AlGaS2Se [No. 36], (010)-plane biaxial strain: +1.6% / GLLB-SC / hole effective mass (harmonic mean over directions): 0.959 m0